DFT results

W(100) without adsorbates, one impact of a neutral 25 eV He atom, incident at 90° to the surface plane, undeflected path 0.55 and 1.49 Å from W atoms at the top and 1.5 Å below it, respectively, target temperature 0 K, depth increasing inward from the highest host atom
functional: r2SCAN molecular dynamics
remark: one trajectory, not a mean
projectile's kinetic energy 0.4 fs into the simulation: 24.97 eV
projectile's kinetic energy 2.2 fs into the simulation: 24.90 eV
projectile's kinetic energy 4.1 fs into the simulation: 24.74 eV
projectile's kinetic energy 6 fs into the simulation: 23.71 eV
projectile's kinetic energy 8.5 fs into the simulation: 6.49 eV
projectile's kinetic energy 11.1 fs into the simulation: 20.68 eV